Relaxed structures from a DFT study of the aqueous cleavage of the Sn-O bond of Sn(OH)3-OGa(OH)2(H2O) (a cluster model of an oxide of In, Ga, Zn or Sn, such as IGZO or ITO) by oxalic acid; 3 further explicit waters

They can include metastable forms and fragments. Learned potentials proposed many of the starting structures.

An intermediate (2 C, 1 Ga, 15 H, 14 O and 1 Sn atoms, singlet), relaxed in B3LYP-D4 in a continuum of water:
33
pbc="F F F"
O -1.877 3.482 -0.611
Ga -0.818 1.958 -0.413
O -1.944 0.813 -1.684
O 0.529 2.842 0.855
O 0.426 0.436 -0.423
Sn 0.185 -1.576 0.179
O 1.701 -1.315 1.521
O -1.382 -1.65 -1.141
O -1.193 -1.211 1.638
O 2.55 -4.005 -2.218
C 1.786 -3.474 -1.421
O 1.566 -2.202 -1.34
C 0.988 -4.358 -0.399
O 0.211 -3.706 0.403
O 1.131 -5.575 -0.406
O 1.581 1.167 2.567
O 0.308 2.643 -2.041
O -1.847 1.24 1.206
H -2.389 3.658 0.191
H -1.141 -2.13 -1.948
H 0.154 3.594 1.34
H 0.943 2.22 1.539
H 2.562 -1.558 1.145
H -2.896 0.984 -1.609
H -0.803 -1.298 2.523
H -1.801 -0.185 -1.53
H -0.158 3.299 -2.586
H 1.34 0.721 -0.268
H 2.467 1.418 2.867
H 1.679 0.253 2.178
H 0.599 1.944 -2.651
H -2.809 1.303 1.092
H -1.646 0.268 1.445

An intermediate (2 C, 1 Ga, 15 H, 14 O and 1 Sn atoms, singlet), relaxed in B3LYP-D4 in a continuum of water:
33
pbc="F F F"
O 0.42 -1.652 -3.245
Ga 1.164 -0.978 -1.713
O 2.049 -2.197 -0.625
O 2.276 0.507 -1.921
O -0.34 -0.22 -0.819
Sn -0.421 1.379 0.543
O -1.607 0.135 1.83
O 0.957 2.35 -0.815
O -2.109 2.081 -0.325
O 3.465 -0.763 3.372
C 2.908 -1.017 2.315
O 3.482 -1.655 1.334
C 1.452 -0.567 2.097
O 1.343 0.432 1.301
O 0.544 -1.152 2.695
O -2.871 -0.066 -1.762
O -3.388 -1.31 0.61
O -0.103 2.791 1.934
H 1.054 -2.173 -3.759
H 1.549 -3.011 -0.463
H 1.512 3.024 -0.386
H -0.97 -0.484 2.284
H -2.317 -0.434 1.369
H 1.589 1.666 -1.289
H -1.959 2.946 -0.74
H 3.15 0.379 -1.52
H 2.853 -1.854 0.505
H -3.372 -0.95 -0.309
H -2.786 0.86 -1.42
H -1.196 -0.318 -1.309
H -3.191 -0.011 -2.674
H -0.851 3.41 1.964
H -4.286 -1.148 0.938

The products' complex (2 C, 1 Ga, 15 H, 14 O and 1 Sn atoms, singlet), relaxed in B3LYP-D4 in a continuum of water:
33
pbc="F F F"
O -0.396 1.623 2.436
Ga -1.129 -0.071 2.919
O 0.418 -1.16 2.467
O -2.405 -0.403 1.642
O -1.615 -0.266 4.653
Sn 0.205 0.369 -1.214
O -1.21 -1.094 -0.554
O -0.42 1.922 -0.06
O 1.415 -0.223 0.356
O 2.799 -1.54 -3.828
C 2.166 -0.806 -3.079
O 1.107 -1.155 -2.423
C 2.634 0.677 -2.86
O 1.902 1.374 -2.055
O 3.632 1.089 -3.439
O 2.217 1.557 2.297
O -3.009 -1.753 -2.373
O -1.019 0.941 -2.717
H 0.605 1.675 2.56
H 0.25 -2.116 2.418
H -3.091 -1.021 1.937
H -1.891 -1.343 -1.251
H -1.716 -0.851 0.295
H -1.186 2.376 -0.446
H 2.15 -0.771 0.037
H -0.494 1.784 1.412
H 0.843 -0.856 1.562
H -2.813 -2.609 -2.787
H 2.589 2.387 1.961
H -0.886 -0.072 5.262
H 2.094 0.983 1.502
H -0.81 0.457 -3.532
H -2.937 -1.108 -3.096

The products' complex (2 C, 1 Ga, 15 H, 14 O and 1 Sn atoms, singlet), relaxed in B3LYP-D4 in a continuum of water:
33
pbc="F F F"
O 1.745 0.298 -1.068
Ga 1.372 1.902 -0.202
O 0.183 2.587 -1.786
O 2.389 3.43 -0.151
O -0.268 1.917 0.86
Sn -1.544 -1.663 0.224
O -1.16 -0.308 1.742
O 0.642 -1.729 0.045
O -1.493 -3.417 1.205
O -1.245 -2.13 -3.91
C -1.314 -1.786 -2.736
O -1.47 -2.577 -1.728
C -1.208 -0.275 -2.355
O -1.408 -0.006 -1.118
O -0.931 0.571 -3.21
O 2.383 1.275 1.492
O 1.32 -0.893 2.574
O -3.552 -1.467 0.25
H 2.69 0.091 -1.006
H 1.057 -0.923 -0.444
H 2.109 4.099 -0.791
H 2.474 1.966 2.169
H -1.011 2.312 0.374
H 1.058 -1.706 0.937
H -0.6 -3.795 1.216
H -0.258 1.888 -2.346
H -0.617 1.016 1.23
H 2.024 0.464 1.959
H 0.352 -0.684 2.56
H -1.941 -0.157 2.298
H 1.534 -1.224 3.459
H 0.654 3.168 -2.405
H -3.966 -2.242 0.662

The products' complex (2 C, 1 Ga, 15 H, 14 O and 1 Sn atoms, singlet), relaxed in B3LYP-D4 in a continuum of water:
33
pbc="F F F"
O 1.317 1.514 0.059
Ga -0.511 2.257 0.019
O -1.98 1.259 -0.545
O -2.124 -1.183 0.036
O -0.582 4.011 0.529
Sn -0.231 -2.209 0.38
O 0.036 -0.928 1.934
O 1.596 -3.056 0.553
O -1.392 -3.617 1.234
O 0.272 0.04 -3.11
C 0.171 -0.841 -2.258
O 0.499 -0.708 -1.019
C -0.397 -2.251 -2.614
O -0.61 -2.546 -3.785
O -0.596 -3.017 -1.597
O -0.841 1.497 1.874
O -0.063 2.57 -2.027
O 2.402 0.604 2.319
H 1.227 0.646 -0.426
H 1.695 1.273 0.952
H -2.764 -1.284 0.759
H 0.141 1.709 -2.478
H 0.975 -0.694 2.075
H 0.713 3.136 -2.176
H -0.843 -4.343 1.571
H -0.471 4.612 -0.223
H 3.346 0.399 2.225
H -0.548 0.515 1.918
H -0.36 1.957 2.581
H 1.797 -3.609 -0.218
H -2.063 -0.164 -0.188
H 2.331 1.114 3.142
H -2.14 1.338 -1.497

The reactants' complex (2 C, 1 Ga, 15 H, 14 O and 1 Sn atoms, singlet), relaxed in B3LYP-D4 in a continuum of water:
33
pbc="F F F"
O 3.682 -0.356 -1.449
Ga 2.064 0.426 -1.076
O 1.597 2.225 -1.31
O 1.324 0.018 -3.012
O 0.497 -0.459 -0.461
Sn -1.542 0.03 -0.735
O -1.183 -0.691 -2.601
O -3.494 0.303 -1.135
O -1.674 0.731 1.183
O -1.951 -0.574 3.334
C -0.85 -1.191 3.694
O -0.75 -1.797 4.751
C 0.318 -1.125 2.695
O 0.268 -1.946 1.734
O 1.201 -0.267 2.898
O -1.907 -1.945 0.188
O 2.692 0.671 0.888
O -0.934 2.026 -1.388
H 3.724 -0.627 -2.377
H 0.09 2.209 -1.347
H 1.404 0.763 -3.629
H 0.35 -0.236 -2.992
H -1.878 -0.432 -3.226
H -3.956 0.659 -0.36
H -0.983 1.388 1.368
H -1.856 -0.071 2.43
H 1.894 2.772 -0.567
H 2.139 0.268 1.623
H -1.191 -2.15 0.855
H 0.622 -1.041 0.331
H -1.943 -2.695 -0.432
H -1.377 2.747 -0.909
H 3.603 0.369 1.035
